DFT results

When the reaction Si-CH3 + CH3OH → Si-OCH3 + CH4 of one molecule with one Si-CH3 bond in porous OSG (SiCOH) network of composition Si₂₇C₁₈O₄₅H₅₄ with three Si atoms for every two methyl groups (one site picked for a low-lying TS, d(Si–C) = 1.84 Å, attacked Si bound to 3 O + 1 C, leaving C to 3 H + 1 Si, ∠Si–C–X = 110°, 111°, 111°) is calculated with r2SCAN+rVV10 (remark: this method missed its lab check on reaction energies; the glass is a bond-switching model), the Gibbs free energy of reaction at 25 °C with the byproduct released to the gas phase and each gas at 1 bar is -1.20 eV, the Gibbs free energy of reaction at 400 °C with the byproduct released to the gas phase and each gas at 1 bar is -1.12 eV and the Gibbs free energy of reaction at 900 °C with the byproduct released to the gas phase and each gas at 1 bar is -1.00 eV.